Formula  Space group  Theory  Magnetic moment [μB per atom]
CuSe4S2Br2  #2  r2SCAN+rVV10  0.00
BaCuF6  #2  DFT (r2SCAN)  0.00
Fe3RhIr6  #11  DFT (r2SCAN)  0.00
Eu2Si5N8  #31  DFT (r2SCAN)  0.93
Ba6Y2PtRu3O18  #156  DFT (r2SCAN)  0.00
Rb3NpPu2Te6  #12  r2SCAN+rVV10  0.00
TlAgFeCl5  #15  r2SCAN+U+rVV10  0.00
FeAlTiO5  Cmc21  r2SCAN+U  0.00